DFT results

CuO6PtSr3 (space group C2/c) by EV93 => total magnetic moment per atom 0.1 μ_B/atom
O4TiV (space group I-4m2), +1.5% biaxial strain in the (001) plane, other dimensions held by GGA-PBEsol => total magnetic moment per atom 0.2 μ_B/atom